First-principles data

V2NiO6 in No. 2 by HSE06 → calculated minimum vertical gap between the valence and conduction bands 3.18 eV
ZnMg4O5 in No. 87 by G0W0 from r2SCAN, before the exciton → calculated G₀W₀ quasiparticle gap (excitonic effects neglected) 6.26 eV
Sc8SbSi7O28 in Cm by r2SCAN0 (remark: the magnetic order is undecided) → magnetic moment per atom 0.02 μ_B/atom
β-Si3N4, Tl dopant on a Si site by the study of a defect (r2SCAN, against HSE06's band edges, with one trapped carrier's self-interaction removed) → defect formation energy (DFE) with EF at the center of the band gap, under defect-favoring growth conditions 5.21 eV